Simulation summary

| Crystal | Symmetry | System | Functional | Surface energy γ [J/m^2] |
|---|---|---|---|---|
| cubic Ba1 Na1 O6 Os1 Re1 (111) | F-43m, cubic | - | r2SCAN | 1.2 |
| orthorhombic Li1 Ni3 O4 (021) | Cmmm, orthorhombic | - | r2SCAN | 0.9 |
| cubic ordered Ba1.5Sr0.5TiReO6 (210) | Pn-3m, cubic | - | r2SCAN | 1.5 |
| tetragonal Be1 C2 Ca1 O6 (111) | P-421m, tetragonal | - | r2SCAN | 0.4 |
| tetragonal Co2 Rh1 (103) | I4/mmm, tetragonal | - | r2SCAN | 2.3 |
| tetragonal Au3 Os5 Ta24 (001) | P4/mmm, tetragonal | - | r2SCAN | 2.7 |
| monoclinic Cu3 S5 Ti2 Tl1 (10-1) | P21/m, monoclinic | - | PBEsol | 0.3 |
| orthorhombic N5 Ru1 Sr2 Ti2 (001) | Immm, orthorhombic | - | r2SCAN | 1.0 |
| orthorhombic B3 Co1 Fe4 (111) | Cmcm, orthorhombic | - | r2SCAN | 2.3 |
| trigonal ordered Ge0.625Si0.375O2 (01-11) | P3121, trigonal | - | r2SCAN | 1.2 |
| trigonal Hf3 K5 Te14 Ti4 (0001) | P-3m1, trigonal | - | r2SCAN | 0.0 |
| orthorhombic B1 Co1 Ni1 (210) | Pnma, orthorhombic | - | r2SCAN | 2.4 |
| Al4Ge3SiSe4 | P3m1 | (0001) surface | r²SCAN+rVV10 | 0.1 |
| Fe5SiB2 | I4/mcm | (105) surface | r2SCAN | 2.5 |
| trigonal I2 K1 Rb2 (01-11) | P3m1, trigonal | - | r²SCAN+rVV10 | 0.2 |
| tetragonal Co1 N2 Sr2 (001) | I4/mmm, tetragonal | - | r2SCAN | 0.7 |